diamond cubic Si in Fd-3m, Al on Si's site next to B on Si's site
functional: HSE
(-1/-2) thermodynamic transition level above the valence band edge: 0.43 eV
(-1/-2) thermodynamic transition level below the conduction band edge: 0.72 eV

Sr2AuGa3 in Pmm2, 197Au Mössbauer spectrum
functional: r²SCAN
electric quadrupole splitting at the gold nucleus: 4.24 mm/s
Au-site Vzz: 38.0 ×10²¹ V/m²
η of the EFG at Au: 0.56